| crystal | space group | case | method | remark | ¹⁴N A-tensor eigenvalue of smallest magnitude [MHz] | ¹⁴N principal hyperfine coupling constant (middle by magnitude) [MHz] | ¹⁴N hyperfine A-tensor eigenvalue with the largest absolute value [MHz] | core spin-polarisation contribution to the ¹⁴N Fermi contact term [MHz] |
|---|---|---|---|---|---|---|---|---|
| β-Si3N4 | P63/m, hexagonal | nitrogen–silicon divacancy (Vac_N–Vac_Si), charge 0, spin 1/2, on the N site with 3 Si at a mean 1.73 Å, about Cs symmetry, nucleus: N with 2 Si at 1.62 to 1.63 Å, 3.06 Å from the atom with the most spin, mean of 2 alike | DFT-HSE06 | - | 4.66 | 4.78 | 13.4 | -2.70 |
| AlN | - | substitutional carbon impurity at the nitrogen site, charge 0, spin 1/2, about Cs symmetry, nucleus: N with 4 Al at 1.89 to 1.92 Å, 3.08 Å from the atom with the most spin | DFT-HSE06 | - | 4.23 | 4.26 | 14.3 | -3.19 |
| GaN | - | substitutional sodium impurity at the gallium site, charge -1, spin 1/2, about Cs symmetry, nucleus: N with 3 Ga at 1.94 to 1.95 Å and 1 Na at 2.26 Å, with the most spin | DFT-HSE06 | - | -9.70 | -9.75 | 102 | -37.8 |
| sinoite (Si2N2O) | - | substitutional zinc impurity at the silicon site, charge -1, spin 1/2, about C1 symmetry, nucleus: N with 3 Si at 1.72 to 1.73 Å, 2.72 Å from the atom with the most spin | DFT-HSE06 | - | -0.21 | -0.37 | 8.01 | -2.64 |
| h-BN | - | hydrogen-hydrogen pair (H_i–H_i), at the measured lattice, charge +1, spin 1/2, about Cs symmetry, nucleus: N with 1 H at 1.03 Å and 3 B at 1.52 to 1.56 Å, 2.28 Å from the atom with the most spin | DFT-HSE06 | this charge is never the stable one | 15.8 | 15.9 | 20.5 | -0.95 |
| m-HfO2 | - | silicon-nitrogen pair (Si_Hf–N_i), charge 0, spin 1/2, about C1 symmetry, nucleus: N with 1 O at 1.33 Å, 1 Si at 1.87 Å and 2 Hf at 2.32 to 2.77 Å, part of the defect and with the most spin | DFT-HSE06 | this charge is never the stable one | -8.03 | -10.2 | 104 | -37.5 |